Computed values

[SevenNet-l3i5 (machine-learned potential)] FeGaAl in P42/mmc (remark: not the ground state): formation energy = -0.33 eV per atom
[MACE-MPA-0 (machine-learned potential)] intermetallic TiTaW₃ in Fmm2, #42: lowest optical phonon at the zone centre (negative if imaginary) = 65.09 cm⁻¹
[LDA] Y₃Sc₃RhPbSi in P6̄, #174, -3.6% isotropic strain within the (0001) plane (remark: doubtful: the average over energy may be far from the value at the Fermi level itself, and can even change the other way): density of states within about 0.2 eV of the Fermi level = 1.042 states/eV per atom
[rev-vdW-DF2] ordered ZrSe₁.₂Te₀.₈ in P3̄m1, #164 (remark: doubtful: it includes the strain energy of another functional's geometry): formation energy = -1.20 eV per atom